First-principles data

At the HSE06 hybrid DFT level, a substitutional Fe impurity at the La site in hexagonal lanthanum sesquioxide (P-3m1, #164) (charge +2, spin 7/2, about Cs symmetry) shows a combined contribution of all iron atoms to the net spin magnetisation of 4.19 electrons, a combined contribution of all lanthanum atoms to the net spin magnetisation of 0.01 electrons and a combined contribution of all oxygen atoms to the net spin magnetisation of 2.79 electrons.
At the HSE06 hybrid DFT level, a substitutional Fe impurity at the Ga site paired with H at an interstitial site in monoclinic gallium sesquioxide (charge 0, spin 2, on the Ga site with 6 O at a mean 2.00 Å, about C1 symmetry) shows a combined contribution of all iron atoms to the net spin magnetisation of 3.71 electrons, a combined contribution of all gallium atoms to the net spin magnetisation of 0.02 electrons, a combined contribution of all hydrogen atoms to the net spin magnetisation of 0.00 electrons and a combined contribution of all oxygen atoms to the net spin magnetisation of 0.27 electrons.